r2SCAN+rVV10 gives BP(111)A (F-43m) covered by NiSi2(111) (Fm-3m), lattice match 3 (remark: this method failed a lab check: work of separation) a work of separation of 2.78 J m⁻².
r2SCAN+rVV10 gives CuAlS2(101) (I-42d) covered by ZrO2(101) (P4_2/nmc), lattice match 2 a work of separation of 1.29 J m⁻², a minimum interfacial distance of 1.69 Å and an interfacial dipole of -1.41 eV.
r2SCAN+rVV10 predicts that P63/m Si3N4(0001) on R-3m YOF(0001) has a work of separation of 1.90 J m⁻², a minimum interfacial distance of 1.67 Å and an interfacial dipole of 1.92 eV.
r2SCAN+rVV10 gives HfZrO4(101) (P-1) [baddeleyite (-101)] covered by Cu2HgSiSe4(110) (Pmn2_1) a work of separation of 0.548 J m⁻², a minimum interfacial distance of 1.95 Å and an interfacial dipole of -0.0569 eV.
HSE06+SOC predicts that the GaSb/InP interface (substrate: InAs0.5P0.5(001)) has a CBO (InP relative to GaSb) of -0.530 eV, a VBO (GaSb relative to InP) of 1.04 eV, a calculated bandgap of GaSb of 0.688 eV and a calculated bandgap of InP of 1.20 eV.
HSE06 with r2SCAN's spin-orbit shift predicts that monolayer PtO2 stacked on monolayer GaGeTe has a calculated bandgap of GaGeTe of 1.58 eV and a calculated bandgap of PtO2 of 3.43 eV.
r2SCAN+rVV10 with HSE06 band edges predicts that a Sb2Te3(0001) (R-3m)/BaF2(111) (Fm-3m) heterostructure has a VBO (Sb2Te3 relative to BaF2) of 4.26 eV and a CBO (Sb2Te3 relative to BaF2) of -4.37 eV.
r2SCAN+rVV10 predicts that Li2O(111) (Fm-3m) covered by BP(111)A (F-43m), lattice match 2 has a work of separation of 1.54 J m⁻², a minimum interfacial distance of 1.61 Å and an interfacial dipole of 4.39 eV.
r2SCAN+rVV10 with HSE06 band edges gives P6/mmm LaCu2(10-11) on Pm-3m SrTiO3(100) (remark: this method failed a lab check: a barrier's change between two metals on one substrate) an n-type Schottky barrier of 0.126 eV and a p-type Schottky barrier of 3.21 eV.
HSE06+SOC predicts that GaSb/In0.8125Al0.0625Ga0.125As on GaSb(001) has a CBO (In0.8125Al0.0625Ga0.125As relative to GaSb) of -0.811 eV, a VBO (GaSb relative to In0.8125Al0.0625Ga0.125As) of 0.540 eV, a calculated bandgap of GaSb of 0.589 eV and a calculated bandgap of In0.8125Al0.0625Ga0.125As of 0.319 eV.
r2SCAN+rVV10 gives a Sn(100)/MgAl2O4(001) (spinel structure) stack an interfacial spacing d of 3.15 Å.
r²SCAN predicts that the a-Al2O3–Ag3W interface (remark: a learned potential made the glass) has a vacuum work function of the separated metal slab of 4.11 eV and an unrelaxed interfacial separation energy per unit area of 0.674 J m⁻².
r2SCAN+rVV10 with HSE06 band edges gives Ibam Na3AgO2(110) on F-43m InP(110) a VBO (Na3AgO2 relative to InP) of -0.310 eV and a CBO (Na3AgO2 relative to InP) of 0.603 eV.
r²SCAN gives r-TiAl2 a magnetic moment of 0.00 μ_B/atom.
r2SCAN+rVV10 predicts that Sn(100) (I4_1/amd) covered by Cu2GeTe3(010) (Imm2) has a work of separation of 0.557 J m⁻², a minimum interfacial distance of 2.66 Å and a contact potential difference (CPD) of 0.562 eV.
r2SCAN+rVV10 gives CsH(100) (Fm-3m) covered by PtSn(10-11) (P6_3/mmc) (remark: this method failed a lab check: work of separation) a work of separation of 1.34 J m⁻².
r2SCAN+rVV10 with HSE06 band edges gives R3m GeTe(11-20) on F-43m NbFeSb(110) a VBO (GeTe relative to NbFeSb) of 0.526 eV and a CBO (GeTe relative to NbFeSb) of -0.0248 eV.
r2SCAN+rVV10 gives Na2O(111) (Fm-3m) covered by MoP(10-10) (P-6m2) (remark: this method failed a lab check: work of separation) a work of separation of 0.575 J m⁻².
r2SCAN+rVV10 predicts that InAs(100) (F-43m) covered by Ge(100) (Fd-3m) has a minimum interfacial distance of 2.44 Å and an interfacial dipole of -0.675 eV.
r2SCAN+rVV10 predicts that RbDyS2(0001) (R-3m) covered by Hf2Ge(211) (I4/mcm) (remark: this method failed a lab check: work of separation) has a work of separation of 0.295 J m⁻².
r2SCAN+rVV10 with HSE06 band edges gives a TlSe(110) (I4/mcm)/Si(100) (Fd-3m) heterostructure a VBO (TlSe relative to Si) of 0.351 eV and a CBO (TlSe relative to Si) of -0.242 eV.
r2SCAN+rVV10 with HSE06 band edges gives monolayer YOI stacked on monolayer MoxW1−xTe2 (x = 0.5) (remark: this method failed a lab check: barrier for holes) a VBO (Mo0.5W0.5Te2 relative to YOI) of 1.97 eV.
r2SCAN+rVV10 predicts that AlF3(01-12) (R-3c) covered by Zr(10-10) (P6_3/mmc) (remark: this method failed a lab check: work of separation) has a work of separation of 0.901 J m⁻².
r2SCAN+rVV10 predicts that Y5Si3(10-10) (P6_3/mcm) covered by MoTe2(001) (P2_1/m) has a work of separation of 1.55 J m⁻², a minimum interfacial distance of 2.98 Å and a contact potential difference (CPD) of 1.60 eV.